orthorhombic FeMgGe$_2$ (110) surface [Pbam, no. 55]
functional: r²SCAN
surface energy: 0.72 J m-2

Ta9Au2 [P4/nmm], (001) surface
functional: r²SCAN
surface energy: 1.68 J m-2

TaO2Cl [Cmcm]
functional: HSE
theoretical band gap: 3.77 eV

cubic Al$_8$Co$_4$Zr$_3$ [Fm$\bar{3}$m, no. 225]
functional: r²SCAN
density: 5.51 g/cm^3
formation energy with respect to competing phases: 7 meV/atom
energy of cohesion: 4.87 eV atom⁻¹
Fermi-level density of states: 0.36 per eV per atom